DFT results

| Formula | Space group | System | Method | Remark | Result |
|---|---|---|---|---|---|
| hexagonal MoSiC₂ | No. 186 | (10-10) face, 13.4-Å-thick slab | DFT-PBEsol | - | N(E) within ~0.2 eV of EF 0.405 states/eV per atom |
| monoclinic Ge₆Si | No. 12 | neutral V_Ge (site 5 of 6), 42-site supercell, μ_Si at the Si-rich limit | DFT-PBEsol | doubtful: it includes the strain energy of another functional's geometry | E_form 2.6 eV |